Calculated properties

Task: estimate the HSE06 result for a ruthenium-on-zirconium substitution (Ru_{Zr}) in m-ZrO₂.
Answer: distance between Ru and its nearest neighbor O in the +3 charge state 1.80 Å, Ru off-site displacement, q = +3 0.07 Å, distance between Ru and its nearest neighbor O in the +2 charge state 1.85 Å, Ru off-site displacement, q = +2 0.04 Å, distance between Ru and its nearest neighbor O in the +1 charge state 1.86 Å and Ru off-site displacement, q = +1 0.26 Å